Calculated properties

- Zr₃GaN(110) (No. 63), 12.9-Å-thick slab: DFT-r2SCAN work function φ 3.3 eV
- MgHg₃Zn₂Te₆ (No. 156), neutral tellurium-on-mercury antisite (site 3 of 3), 36-atom simulation cell: HSE03 theoretical maximum gap around the Fermi energy 0.734 eV, theoretical E_LUMO − E_HOMO 0.734 eV
- Pu₂Pd₂In(100) (No. 127), 7.4-Å-thick slab: DFT-r2SCAN (remark: not the ground state) net spin moment 2.3 Bohr magnetons per atom
- KPrS2 (R-3m), Bi substituting for Pr, 1 in 7: rMS-RPBEl degree of spin polarisation around E_F 100 %, total magnetization of the cell 12 Bohr magnetons, largest local spin magnetic moment μ_spin 1.915 Bohr magnetons
- ScZrGa₄(010) (No. 44), 9.8-Å-thick slab: r2SCAN+SOC (remark: doubtful: it includes the strain energy of another functional's geometry) γ_surf 1.6 J m-2
- Fe₄Al₃(001) (No. 139), 9.8-Å-thick slab: DFT (LDA) (remark: doubtful: it includes the strain energy of another functional's geometry) γ_surf 1.4 J m-2
- Fe₂CoPdNi₂(100) (No. 12), 15.1-Å-thick slab: DFT-PBEsol γ_surf 2.4 J m-2
- NiCu₂Al₃(101) (No. 123), 11.2-Å-thick slab: HSE03 work function φ 4.2 eV
- SrMgAl2Si2 (P-3m1): PET-MAD-S 1.6 (machine-learned potential) atomic volume 21 Å³ per atom
- Sn₄OF₆(010) (No. 19), 10.7-Å-thick slab: DFT-r2SCAN conduction band minimum below the vacuum level 2.2 eV
- Cd4ZnS5 (Imm2), (100) surface, 8.1 Å film: DFT-PBEsol E_vac − E_VBM 6.0 eV
- Sr₆AgCu (No. 163), cadmium replacing silver, on 1 of 4 sublattice sites: optB88-vdW near-Fermi-level density of states (DOS, window half-width ≈ 0.4 eV) 0.903 states/eV per atom